Q: What does DFT-PBEsol give for lithium copper mercury iodide (LiCuHgI₄) [#16]?
A: The direction-averaged hole mass mh (harmonic mean) is 0.632 m0, the modulus of rigidity (Hill average) is 7.68 GPa and the modulus of elasticity (Hill average) is 20.70 GPa.

Q: What does PBE+D3(BJ) give for Sn4S7Se [Cm] (-2% uniaxial strain along [001]) (remark: doubtful)?
A: The direction-averaged hole mass mh (harmonic mean) is 0.554 m0.

Q: What does DFT-PBEsol give for rutile (TiO₂) (+1.2% (110) biaxial strain)?
A: The direction-averaged hole mass mh (harmonic mean) is 3.255 m0.
In the lab, unstrained TiO2 (anatase, I41/amd) shows a hole mass of 0.8 m_e (298 K).

Task: estimate the DFT-PBEsol result for GaB₂N₂P [#156] (under 5 GPa).
Answer: direction-averaged hole mass mh (harmonic mean) 0.372 m0

Task: estimate the MS2 result for Cs2Sn2Cl3Br3 [Pmm2] (-1.2% biaxial strain in the (001) plane).
Answer: direction-averaged hole mass mh (harmonic mean) 0.101 m0

Task: estimate the DFT (LDA) result for cassiterite (SnO₂).
Answer: direction-averaged hole mass mh (harmonic mean) 1.361 m0

Q: What does DFT-PBEsol give for RbAlPBr [Cc] (+0.5% biaxial strain in the (100) plane) (remark: doubtful)?
A: The direction-averaged hole mass mh (harmonic mean) is 2.080 m0.

Q: What does DFT-r2SCAN give for rock-salt AgCl [#225]?
A: The direction-averaged hole mass mh (harmonic mean) is 0.713 m0 and the m.p. is 508.2 K.
Experimentally, it has a melting point of 455 °C (face centered cubic).

Q: What does DFT-PBE give for NaLiSb2F12 [R-3m] (remark: doubtful)?
A: The direction-averaged hole mass mh (harmonic mean) is 4.529 m0.

Task: estimate the PBE+D3(BJ) result for CdAs2O6 [P-31m] (remark: doubtful).
Answer: direction-averaged hole mass mh (harmonic mean) 2.690 m0

Task: estimate the DFT-PBE result for ZnTe [P63mc] (+1.5% uniaxial strain along [11-20]).
Answer: direction-averaged hole mass mh (harmonic mean) 0.204 m0, elastic strain energy 1.045 meV per atom and σ (uniaxial, tension positive) 0.768 GPa
When unstrained ZnTe (zinc blende, F-43m) is measured, the hole mass is 0.6 m_e (single value).

Task: estimate the DFT-r2SCAN result for In2GaAlO6 [P-6m2] (+2.4% uniaxial strain along [0001]).
Answer: direction-averaged hole mass mh (harmonic mean) 2.157 m0